Calculated properties

formula, symmetry, system, theory, remark, result
Ta2Mn, I4/mmm, -, MACE-MPA-0 (machine-learned potential), -, formation energy from the elements -0.20 eV atom⁻¹
FeMn2(100) surface, "C2/m, #12", film 13.0 angstroms in thickness, DFT (PBEsol), doubtful, work function 4.39 eV
HfZnN2, "R-3m, #166", -, GLLB-SC, -, directionally averaged hole effective mass (harmonic mean) 0.575 m_0
α-rubidium telluride, "Pnma, #62", -, r2SCAN meta-GGA, -, calculated minimum direct energy gap 2.251 eV
Mg6S5Se, "C2/m, #12", -, r2SCAN meta-GGA, -, volume per atom 18.1 Å³ per atom
Rb2MgZnF6, P4/mmm, "Ga substituting for Zn, 1 in 4", DFT (PBEsol), -, total magnetic moment per cell 1 Bohr magnetons; maximum local spin moment 0.388 Bohr magnetons
silver tetrabromomercurate (Ag2HgBr4), "I-42m, #121", "neutral Ar in an interstitial position (Ar_i), 35-site supercell", r2SCAN0, -, calculated largest spacing between adjacent energy levels near the Fermi level 3.241 eV; calculated electronic gap between occupied and empty levels 3.241 eV
CuAl8, -, "(100) film, about 8 Å thick ({110} on the underlying cubic axes)", BEEF-vdW, -, work function 4.04 eV
dhcp iron monohydride, -, "Co replacing Fe (Co_Fe) (site 1 of 2), Co doping level: 6.25%", r2SCAN meta-GGA, -, average DOS within approximately ±0.4 eV of the Fermi level 0.405 states/eV per atom; spin polarisation in the vicinity of the Fermi level -57.49 %; total magnetic moment per cell 39.13 Bohr magnetons; maximum local spin moment 2.674 Bohr magnetons
antimony phosphide (SbP), "P-1, #2", "neutral Sb-on-P antisite defect (Sb_P), 36-site supercell", HSE06+D3(BJ), "doubtful: the cells may differ in a second way, such as a distortion that only some of them made, so their differences needn't come from the stated change", average DOS within approximately ±0.4 eV of the Fermi level 0.112 states/eV per atom
Ga2Mn2Si, -, "slab cut parallel to the (0001) plane, ca. 10 Å thick, in the ordered crystal's own setting, outermost Ga sites occupied by Pb", HSE06 hybrid DFT, doubtful, work function 3.85 eV
Sn2Ti2ZrS10, "C2/m, #12", "freestanding sheet, 2-layer slab", rVV10, -, m_e* 0.53 m_0